Simulation summary

| Formula | Space group | Case | Method | Remark | Result |
|---|---|---|---|---|---|
| surface reaction SiFN(CH₃)₂* → SiN(CH₃)₂* + F* on the Ni-terminated δ-Ni₂Si(100) surface (axes b < a < c) | - | - | RPBE//rev-vdW-DF2 | not checked against measurements | reaction energy (each species adsorbed separately) 0.69 eV |
| B-tantala | C2/c | N dopant on an O site, on the 8f site with 2 Ta neighbours at a mean 1.92 Å | DFT (r2SCAN) | this charge state isn't settled | Bader charge of the N atom (defect charge +5) 0.53 e; Bader charge of the N atom (defect charge +2) -0.45 e; Bader charge of the N atom (defect charge -1) -1.35 e |
| missing N atom near the interface of a Si₄O₅N₂ film on Si(001) | - | 1.9 Å into the amorphous Si4O5N2 from interface 2, at a site bonded to 3 Si, Fermi level at the VBM of Si, against N2 molecules | DFT (r2SCAN) | one site in one model; not checked against measurements | formation energy (charge -1) 5.97 eV |
| β-Si₃N₄(0001) bearing 6.0 NH₂ groups and 6.0 NH groups per nm² | - | reaction N-Hf(NH2)2(NMe2)* + NH3 → N-Hf(NH2)3* + HNMe2 (co-reactant's ligand exchange; following N-H* + Hf(NMe2)4 → N-Hf(NMe2)3* + HNMe2 and then N-Hf(NMe2)3* + NH3 → N-Hf(NH2)(NMe2)2* + HNMe2 and then N-Hf(NH2)(NMe2)2* + NH3 → N-Hf(NH2)2(NMe2)* + HNMe2; the grafted Hf is bonded to one N, one NH and one NH2 of the surface), 1.50 nm² cell | transition-state theory on rev-vdW-DF2//r2SCAN+rVV10 | r2SCAN+rVV10 missed its lab check on barriers; the products lie above the transition state | log10 of the rate constant of crossing the barrier in s⁻¹ (from the adsorbed state, 300 °C) 6.9; log10 of the rate constant of crossing the barrier in s⁻¹ (from the adsorbed state, 400 °C) 7.8 |